At the HSE level, Na2Pt2P2SO7 (Cm) (remark: doubtful: it includes the strain energy of another functional's geometry) shows a mixing enthalpy with respect to I4/mcm NaPtPS4 and I4/mcm NaPtPO4 of 16.50 meV per atom.

At the r²SCAN level, HgZr2ScN (P4/mmm, #123) shows an atomic volume of 17.8 Å^3/atom.

According to r²SCAN, Zr3SiO8 (I-42m, #121) has an enthalpy of formation of -3.54 eV/atom.

At the GGA-PBEsol level, MoTi4 (C2/m, #12) (remark: doubtful) shows an electron-phonon interaction constant lambda of 1.016 and a mean free path le of conduction electrons at 300 K of 1.383 nm.

According to WC, TlNaS5 (Cm, #8) has a calculated bandgap of 1.18 eV.

According to GGA-PBEsol, ZnRu3V2 (P4/mmm, #123) has an enthalpy of formation of -0.29 eV/atom.

According to GGA-PBEsol, GaKTe2 (I4/mcm, #140) has a lowest zone-center optical phonon frequency (negative if imaginary) of 56.24 cm-1.

At the r2SCAN+SOC level, SrRaSe2 (R-3m, #166) shows an enthalpy of formation of -2.29 eV/atom.

According to vdW-DF3-opt1, NaClF6 (R-3, #148) has an enthalpy of formation of -1.32 eV/atom.

According to MS-PBEl, rutile MoO2 has a total magnetic moment per atom of 0.67 μ_B/atom.

At the HISS level, TaInO4 (I41/a, #88) (constrained to the BiTaO4 lattice) shows a calculated bandgap of 4.70 eV.

At the PET-OMAD-S (machine-learned potential) level, AgHfZr (P4/nmm, #129) shows a bulk modulus B of 94 GPa.

According to GGA-PBEsol, SnCuAsTe (R3m, #160) has a density of states within about 0.2 eV of the Fermi energy of 0.209 states/eV per atom, a mean magnitude of the group velocity on the Fermi surface of 4.805 10⁵ m/s, a Hill-averaged shear modulus GH of 19.27 GPa, a polycrystalline Young's modulus (Hill) of 52.08 GPa, an elastic stiffness constant C11 of 86.23 GPa and an elastic stiffness constant C12 of 51.92 GPa.

At the TASK level, CuCNSe (R3m, #160) shows a hole eff. mass (directional harmonic avg.) of 0.583 m₀.

At the SCAN level, ZrGe (Cmcm, #63) ((001) biaxial strain, ε = +3%) shows a density of states within about 0.2 eV of the Fermi energy of 0.335 states/eV per atom, a mean magnitude of the group velocity on the Fermi surface of 4.488 10⁵ m/s, an E_strain of 22.38 meV per atom and a mean in-plane normal stress in the tension-positive convention of 6.156 GPa.

At the r²SCAN level, ZnIr2Zr (P4/mmm, #123) ((110) biaxial strain, ε = +0.75%) shows a unit cell dimension a of 4.175 Å, a lattice parameter c of 3.592 Å, a crystallographic density Dx of 14.35 g/cc, a mean nearest-neighbour distance of 2.754 Å, a minimum distance from Zr to its nearest neighbors of 2.754 Å and a maximum first-shell Zr–neighbour separation r_max of 2.972 Å.

At the N12 level, Al5N2PAs2 (R3m, #160) (at 4 GPa) shows an atomic volume of 15.7 Å^3/atom.

According to PBE0-1/3, NiMg2O3 (Immm, #71) has a highest spin magnetic moment among all atomic sites of 1.757 μB.

At the G0W0+BSE level, cubic diamond (C) (sheared by +2.25% between the [001] and [110] axes) shows a BSE refractive index at 589 nm of 2.457. In experiments on unstrained C (diamond, Fd-3m), the refractive index is 2.42 (at 514.5 nm).

According to PBEsol+D3(BJ), AgLaBaO4 (I4mm, #107) has a density of states within about 0.2 eV of the Fermi energy of 0.261 states/eV per atom.

According to MACE-MPA-0 (machine-learned potential), SnSc2GeO7 (Cm, #8) has an atomic volume of 13.8 Å^3/atom.

At the GGA-PBEsol level, Au3Mo (Pmmn, #59) shows a density of states within about 0.2 eV of the Fermi energy of 0.993 states/eV per atom, a near-EF spin polarization of 50.26 %, a Hill-averaged shear modulus GH of 59.87 GPa, a polycrystalline Young's modulus (Hill) of 163.4 GPa, a highest spin magnetic moment among all atomic sites of 0.707 μB and a Poisson's ratio (Voigt–Reuss–Hill average) of 0.365.

At the r²SCAN level, Rb2Cu2SeTe (P-6m2) (remark: doubtful: the gap is so narrow that the bands may be crossed or inverted) shows a calculated bandgap of 0.13 eV.

According to HSE, KRbAuBr3F (Pm) (remark: without LO-TO splitting) has a highest phonon wavenumber at q = 0 (without LO–TO splitting) of 279 cm-1.